gaseous RhCpCl2 by ωB97X-D3(BJ) → dipole moment 8.45 D
bilayer of SnSSe (Se-Sn-S from the bottom) on SnSSe (S-Sn-Se from the bottom) midway between AbC AbC and AbC BcA stacking, sites lettered from the bottom, anions in capitals by rev-vdW-DF2 (remark: not checked against measurements; sensitive to the choice of valence shells) → energy relative to AbC AbC stacking 27.53 meV per unit cell, interlayer spacing between the facing atomic planes 3.196 Å
Co substituting for Ti at the coherent interface of C54 TiSi2(001) with O-terminated α-quartz SiO2(0001), one solute atom per 0.59 nm², matched at 1:1 surface cells, rotated by 0.1°, SiO2 strained by -2.9% and -3.4%, with a the shortest axis and c the longest by DFT-PBEsol (remark: not checked against measurements; an idealized interface, with no sites tried inside the SiO2) → segregation energy from a substitutional site in bulk TiSi2 (negative if bound) (most stable site) -0.84 eV
a-InGaZnO₄ (cooling rate 3 K/ps), Ga atom (bonded to 5 O; 3.64 Å from the defect) at interstitial H (charge +1; as a hydroxyl; nearest metals Ga at 2.4 Å, Zn at 2.5 Å, In at 2.9 Å, Zn at 3.0 Å and Ga at 3.3 Å) by HSE06 on r2SCAN geometries (remark: such values missed their lab check; a learned potential made the glass; the sign means little, as η is near 1) → quadrupole coupling C_Q of ⁷¹Ga -17.6 MHz
amorphous multicomponent oxide with In, Ga and Zn cations in a mole ratio of 2:3:1, O atom (bonded to 2 In and 2 Ga; 3.05 Å from the defect) at an O vacancy with one H 2.9 Å away (charge -1; as H on metal; the missing O was bonded to 2 In and 2 Ga; the metals nearest to the vacant site are Zn at 0.9 Å, In at 2.2 Å, In at 2.4 Å, Ga at 2.6 Å and Zn at 3.4 Å) by DFT-r2SCAN (remark: not checked against measurements; a learned potential made the glass; metals trap two of the electrons, and in HSE06 such forms are almost never as stable as charge +1; without the cell's charged background, about 0.2 eV higher per unit of positive charge; with the core hole its sign may differ) → initial-state O 1s binding-energy shift (relative to its element's mean in the defect-free film) 0.02 eV, initial-state O 1s binding-energy shift (relative to the same atom without the defect) -0.09 eV
InF3(01-12), reaction In(dmae)* + 2 F* → In vacancy + InF2(dmae)(g) (dmae = 2-dimethylaminoethoxide) at a top In atom (originally bonded to 6 F), 1.17 nm² cell by ωB97M-V//r2SCAN+rVV10 (remark: not checked against measurements) → desorption energy of the etch product 4.81 eV
gaseous BBr3(PMe3), name: tribromo(trimethylphosphine)boron by binary-encounter-Bethe (BEB) theory on G0W0 levels//ωB97X-D3(BJ) (remark: not checked against measurements) → electron energy at the peak of the ionization cross section 63 eV
AlN (aluminum nitride), Mg in an interstitial position (Mgᵢ), neutral, 1e20 defects/cm³, averaged over directions by r2SCAN + T-matrix and Boltzmann transport (remark: this method missed its lab check) → lattice thermal conductivity at 200 K 187 W/(m K), lattice thermal conductivity at 400 K 96.1 W/(m K), lattice thermal conductivity at 600 K 69.9 W/(m K)
zinc blende GeSi, Pt in an interstitial position (Ptᵢ), ordered model, neutral by DFT-HSE06 (remark: from a small supercell, whose images affect the defect strongly; rough, as an atom is too loosely held to be harmonic) → stretching force constant between Pt and Si (the 3 nearest Si) 5.6 eV/Å², stretching force constant between Pt and Ge (the 3 nearest Ge) 5.5 eV/Å²
hexagonal Os (osmium) (space group P6₃/mmc), Sn diffusion by exchange with a vacancy, on Os's site, paired with a vacancy of Os by DFT-r2SCAN → Bader charge of Sn (at the transition state) 0.85 e, magnetic moment of Sn (at the transition state) 0 μB, relaxation volume (at the transition state) 4.3 Å³, shortest Sn-Os distance (at the transition state) 2.70 Å
the gas-phase protolysis Cu(P(CH3)3)Cp + HCOOH → Cu(P(CH3)3)(HCOO) + CpH by PW6B95-D3(BJ)//ωB97X-D3(BJ) (remark: the same calculation in ωB97M-V missed its lab check on transition metals' reaction enthalpies) → reaction enthalpy at 298 K 9.0 kJ/mol
C diffusion along the Σ7 (111) twist grain boundary in fcc Cu by DFT-r2SCAN (remark: this method missed its lab check) → energy of the substitutional C above the most stable state of C there 0.85 eV, energy of the interstitial C above the most stable state of C there 0.00 eV
CH₃CH(CH₃)OH(ad) on a Mo(110) slab preloaded with 2.3 acac ligands per nm², 1.75 nm² cell, acac: acetylacetonate by optB88-vdW//rev-vdW-DF2 (remark: the same calculation in rev-vdW-DF2 missed its lab check on clean surfaces; the layer has a lower arrangement that the search missed) → adsorption energy (negative if bound) -0.66 eV
hydroxylated monoclinic ZrO₂ (1̄11) facet with 4.5 μ-OH groups per nm², C atom (bonded to H, O and C, and to O of the surface) of intact adsorbed butanal, coverage 0.75 per nm² by PBEsol ΔSCF on r2SCAN+rVV10 geometries (remark: not checked against measurements; a bond of the surface opens) → core-level C 1s binding-energy shift (relative to C bonded to H, O and C in gaseous butanal) -1.33 eV
gaseous Ni(CO)2(CNMe), name: dicarbonyl(methyl isocyanide)nickel by G0W0@ωB97X-D3(BJ)//ωB97X-D3(BJ) (remark: not checked against measurements) → binding energy of occupied level 13 (counted from the highest, with levels of like energy grouped) 18.5 eV, binding energy of occupied level 14 (counted from the highest, with levels of like energy grouped) 18.9 eV, binding energy of occupied level 15 (counted from the highest, with levels of like energy grouped) 25.3 eV, binding energy of occupied level 16 (counted from the highest, with levels of like energy grouped) 30.2 eV, binding energy of occupied level 17 (counted from the highest, with levels of like energy grouped) 34.2 eV
Si (space group Fd-3m), interstitial As at the Frank partial of interstitial type, Burgers vector 1/3⟨111⟩, line along ⟨110⟩, fault plane (111), core structure: 5/7 ring, with every atom fourfold, one defect per 15.4 Å of line by HSE06 on r2SCAN geometries (remark: the same calculation in r2SCAN missed its lab check) → binding energy to the dislocation (positive if they attract, Fermi level 0.19 eV above the valence band) 2.66 eV, binding energy to the dislocation (positive if they attract, Fermi level 0.8 eV above the valence band) 2.66 eV